Computed values

r2SCAN meta-GGA gives the tantalum molybdenum carbide Ta₂MoC₃ (P3̄m1, trigonal) a density of states N(E) averaged over approximately E_F ± 0.2 eV of 0.405 states/eV per atom.
WC predicts that gamma-CuTi (P4/nmm, tetragonal) has a density of states N(E) averaged over approximately E_F ± 0.2 eV of 0.591 states/eV per atom and an avg. Fermi velocity v_F of 3.819 10⁵ m/s.
SCAN gives the cadmium tantalum antimonide CdTaSb₂ (P3m1, trigonal) a density of states N(E) averaged over approximately E_F ± 0.2 eV of 0.866 states/eV per atom and an avg. Fermi velocity v_F of 1.695 10⁵ m/s.
DFT-LDA predicts that F₂NbTe (P4/mmm, tetragonal) has a density of states N(E) averaged over approximately E_F ± 0.2 eV of 0.527 states/eV per atom and an avg. Fermi velocity v_F of 4.930 10⁵ m/s.
r2SCAN meta-GGA predicts that the tantalum niobium nitride TaNbN₂ (P6̄m2, hexagonal) has a density of states N(E) averaged over approximately E_F ± 0.2 eV of 0.045 states/eV per atom.
revPBE gives a 2D slab of Hf₃S₃Se₅Ta (under an in-plane biaxial strain of +2%) a density of states N(E) averaged over approximately E_F ± 0.2 eV of 0.308 states/eV per atom.
r2SCAN meta-GGA predicts that C₂Ge₂PbSi₃ (Pmm2, orthorhombic) has a density of states N(E) averaged over approximately E_F ± 0.2 eV of 0.180 states/eV per atom.
r2SCAN meta-GGA gives the Sn-Ag-Cu compound SnAg₂Cu (Fm3̄m, cubic) (under 12 GPa) a density of states N(E) averaged over approximately E_F ± 0.2 eV of 0.202 states/eV per atom.
r2SCAN+rVV10 gives HfTe2 (P-3m1) (-4.5% uniaxial strain along [1-100]) a density of states N(E) averaged over approximately E_F ± 0.2 eV of 0.196 states/eV per atom, an avg. Fermi velocity v_F of 4.785 10⁵ m/s, a strain energy of 16.33 meV per atom and a σ (uniaxial, tension positive) of -3.659 GPa.
rSCAN predicts that GeSn₇ (P4̄3m, cubic) has a density of states N(E) averaged over approximately E_F ± 0.2 eV of 0.055 states/eV per atom.
WC gives A15 Zr3Sn (Pm-3n) a density of states N(E) averaged over approximately E_F ± 0.2 eV of 1.383 states/eV per atom.
r2SCAN meta-GGA predicts that CoPb₂Se₂Te (P3m1, trigonal) has a density of states N(E) averaged over approximately E_F ± 0.2 eV of 0.276 states/eV per atom.
DFT-LDA predicts that 2H-NbSe₂ (P6₃/mmc, hexagonal) has a density of states N(E) averaged over approximately E_F ± 0.2 eV of 0.905 states/eV per atom.
MS2 gives the Hf-Mg compound HfMg (P6̄m2, hexagonal) a density of states N(E) averaged over approximately E_F ± 0.2 eV of 0.641 states/eV per atom and an avg. Fermi velocity v_F of 3.774 10⁵ m/s.
r2SCAN meta-GGA predicts that the titanium aluminum oxide TiAlO₃ (R3c, rhombohedral) has a density of states N(E) averaged over approximately E_F ± 0.2 eV of 0.558 states/eV per atom, a spin polarisation near the Fermi level of 100 % and a highest spin moment of any atom of 0.904 μ_B.
DFT (PBEsol) predicts that millerite (NiS) (R3m) (+2% biaxial strain in the (0001) plane) has a density of states N(E) averaged over approximately E_F ± 0.2 eV of 0.495 states/eV per atom, a strain energy of 7.735 meV per atom and an average in-plane normal stress (+ tensile, − compressive) of 4.680 GPa.